With G0W0@r²SCAN, we obtain for In2Si2O7 in P21/c a computed G₀W₀ quasiparticle band gap of 5.73 eV.